Calculations on NH$_5$VSe$_2$O$_7$ (No. 11) with DFT-HSE06 yield a computed E$_g$ of 3.5 eV.

With DFT-r2SCAN, we obtain for RbKSb2O4 (C2) an effective mass of electrons along the crystallographic b axis of 0.62 m₀, an electron effective mass m$_e$* at 6° from a of 0.72 m₀ and a conduction-band effective mass at 6° from the normal to the (001) plane of 1.3 m₀.

With DFT-r2SCAN, we obtain for HfZr2Si2 (P4/mbm) a Bader volume averaged over Hf sites of 18.2 Å³, a Bader volume averaged over Zr sites of 15.4 Å³ and a Bader volume averaged over Si sites of 21.7 Å³.

With DFT-r2SCAN, we obtain for Ce2C2Cl (C2/c) an average Bader charge of Ce of 1.64 e, an average Bader charge of C of -1.21 e and an average Bader charge of Cl of -0.86 e.